First-principles data

clean Ir(111), surface Ir atom (bonded to 9 Ir, and to C of the adsorbate; 0.1 Å above the adsorbate-free surface's top heavy atom) beside reacted ZnMe2 (split into CH3Zn (on Ir) and CH3 (on Ir)), coverage 0.98 per nm² by PBEsol ΔSCF on r²SCAN+rVV10 geometries (remark: its lab check passed, but had no case like this; other products may be lower) → core-level Ir 4f7/2 binding energy (from the Fermi level, calibrated to one measured line) 60.48 eV, core-level Ir 4f7/2 binding-energy shift (relative to the substrate's own line) -0.32 eV